First-principles data

F_ad on free-standing 1L 2H-WS2 at ε_biax = −2% / HSE06 (remark: such sites, shapes and spins missed their lab check) / height of the F atom above the outermost atomic plane (q = 0): 1.75 angstrom / Bader net charge on fluorine in charge state 0: -0.53 e / total magnetic moment (spin only) in charge state -1: 0.0 Bohr magnetons / F–S bond length to the nearest neighbor (q = -1): 2.48 angstrom / height of the F atom above the outermost atomic plane (q = -1): 1.74 angstrom / Bader net charge on fluorine in charge state -1: -0.77 e